Calculated properties

With HSE, we obtain for monoclinic Cs2SrSiS4 (P21/c, no. 14) (temperature: 300) a HSE06 BTE lattice thermal conductivity κ_L in the best-conducting direction at 300 K of 0.45 W/mK, an average lattice thermal conductivity without isotope scattering at 300 K from the Boltzmann transport equation using HSE06 of 0.38 W/mK, a four-phonon scattering fraction for heat-carrying phonons at 300 K (BTE, HSE06) of 13.2 %, a phonon MFP at 50% of cumulative κ_L at 300 K from the HSE06 Boltzmann transport equation of 7.5 nm, a lattice thermal conductivity along the a axis at 300 K from the Boltzmann transport equation with HSE06 of 0.33 W/mK and a κ_ph,b (300 K, HSE06 BTE) of 0.36 W/mK.